Simulation summary

LAK on r2SCAN geometries predicts that a Zn atom (bonded to 4 O; 3.24 Å from the defect) at an O vacancy holding one H (charge -1; as H on metal; the missing O was bonded to 1 Ga and 2 Zn; nearest metals Zn at 1.8 Å, Zn at 2.5 Å, Ga at 2.7 Å, Zn at 3.4 Å and Ga at 3.8 Å) in a-InGaZnO4 at a low density of 5.53 g/cm³ (remark: such values missed their lab check; a learned potential made the glass; metals trap two of the electrons, and in HSE06 such forms are almost never as stable as charge +1) has a quadrupole coupling C_Q of ⁶⁷Zn of 33.2 MHz.